bare (101) surface of anatase TiO$_{2}$, ordered monolayer of the alcohol C18H38O (R-OH → RO* + H*, R = octadecyl, H* on a surface anion), 5.17 molecules per nm², 2 per cell | optB88-vdW on rev-vdW-DF2 geometries (remark: not checked against measurements; protons moved, so the layer isn't quite the equation's product) | reaction energy per molecule relative to the uncoated surface and gas-phase molecules (negative = favorable): -3.14 eV
Ni(Me-AMD)2/SiH$_{2}$I$_{2}$ thermal ALD process for NiSi$_{2}$ on Si-terminated NiSi$_{2}$(111), doses: 10 Pa for 2 s then 100 Pa for 10 s, with 5 s purges, Me-amd: N,N'-dimethylacetamidinate | a mean-field microkinetic model on rev-vdW-DF2 (worse than guessing on published processes) (remark: this model missed its lab check; growth from the precursor alone may be false; the precursor already loosens a ligand as it lands; the model has no sink for the precursor's carbon, so any that stays limits growth; saturation is unsure, as dense layers rebuild the surface; no growth of NiSi2, with solid C favoured; that may be false, as this functional puts deposition too far uphill; not yet steady) | net Ni atom uptake per ALD cycle at 200 °C: 0.093 atoms/nm² | net Si atom uptake per ALD cycle at 200 °C: 0.046 atoms/nm²
dimerized silicon (100)-(2×1) whose dimers each carry one hydrogen atom and one OH group, the latter always on the same side of the row, reaction O-H* + MgCp2 → O-Mg(C5H5)* + CpH (first ligand exchange), 1.18 nm² cell | r2SCAN+rVV10 (remark: its k-points omit Γ, so the gap may be too wide) | energy of the slab's lowest unoccupied state relative to the vacuum level after reaction and removal of any gas-phase product: -3.66 eV
product-side complex along the gas-phase abstraction path from TiI4 + SiCl3 to TiI3 + SiCl3I, multiplicity: doublet | r2SCAN-D4//ωB97X-D3(BJ) (remark: not checked against measurements) | H − H(separated reactants) at 298 K: -61.3 kJ mol⁻¹
interstitial Sc atom in amorphous hydrogenated silicon carbonitride, a-SiCN:H, containing 39 at.% H, charge 0, mean over cells' lowest sites | r2SCAN+rVV10 on r2SCAN geometries (remark: not checked against measurements; the glass is a bond-switching model) | solution energy with respect to elemental bulk Sc: -0.33 eV | solution energy relative to a free Sc atom: -4.52 eV
polar orthorhombic HfO$_{2}$ with Sn substituting for 12.5% of the cations, stress-free, one quasi-random Hf28Sn4O64 cell | r2SCAN | direction-averaged clamped-strain static permittivity: 22.0 | ε$_{11}$^S (static, a = long axis): 18.4 | ε$_{22}$^S (static): 23.5 | static k value along the polar c axis at fixed strain: 24.1
OH-terminated disordered RuO$_{2}$ layer on Ru(0001) at 3.8 OH/nm², modelling native ruthenium oxide, RuO4 adsorbed, 1.57 nm² cell | r2SCAN+rVV10 (remark: a structure isn't fully relaxed; includes a rearrangement of the surface; its electronic state is in doubt; one patch of a glass that a learned potential made) | difference in cell dipole moment, after minus before adsorption (positive if its positive end points outward): -0.12 e Å | Φ(with adsorbate) − Φ(without adsorbate): 0.14 eV | vibrational zero-point term in the adsorption energy: 0.04 eV | harmonic adsorption entropy at 250 °C and 1 bar: -191 J/(mol K)
H$_{3}$O⁺-assisted hydrolytic cleavage of the Ge–O linkage of Ge(OH)$_{2}$F-OSiH$_{3}$ (a molecular model of SiGe oxide) in water, 3 further explicit waters, etchant at 1 mol/L, associative path | ωB97M-V/C-PCM//B3LYP-D4 (remark: this method missed its lab check; probably too high, as the hydronium must stay beside the bond) | Δ‡G at 25 °C (greatest increase from the reactants or any preceding local minimum): 58.8 kJ mol⁻¹ | log10 of the Eyring rate constant per bond (s⁻¹) at 25 °C and 1 M etchant: 2.5